Calculated properties

Calculations on perovskite potassium magnesium hydride (-2.25% strain along the [111] axis, no transverse cell relaxation) with DFT-PBEsol yield a computed electronic band gap of 2.46 eV. Calculations on Heusler LiPd2Ge (Fm-3m) (-3% strain along the [001] axis, no transverse cell relaxation) with DFT (LDA) yield a near-Fermi-level density of states (DOS, window half-width ≈ 0.2 eV) of 0.448 states/eV per atom and an average Fermi velocity of 6.976 10⁵ m/s.